Computed values

When the reaction [C6H6N]* + Ru(acac)2(CO)2 → [C6H6N]Ru(acac)2(CO)* + CO (Ru(acac)2(CO)2 = bis(acetylacetonato)dicarbonylruthenium) at a full inhibitor layer of aniline (bound by aniline → C6H6N* + ½ H2; 4.5 per nm²) on clean TiN(100) surface (1.78 nm² cell, gas at 10 Pa) is calculated with transition-state theory on optB88-vdW//r²SCAN+rVV10 (remark: not checked against measurements; from a constrained structure, not a true saddle; the final products' energy is unknown; with estimated vibrations), the common logarithm of the net per-site reaction rate in s⁻¹ at 150 °C, competition from other reactions ignored is -66.8, the common logarithm of the net per-site reaction rate in s⁻¹ at 250 °C, competition from other reactions ignored is -55.0 and the common logarithm of the net per-site reaction rate in s⁻¹ at 350 °C, competition from other reactions ignored is -47.0.
When the reaction Mo(CO)6 → Mo(CO)5* + CO on monoclinic HfO<sub>2</sub>(001) (aminated, bridging NH<sub>2</sub>: 3.8 nm⁻², bridging OH: 3.8 nm⁻²) (1.06 nm² cell) is calculated with r²SCAN+rVV10 (remark: the slab has a lower form), the newly formed Mo-O bond length in the product is 2.39 Å.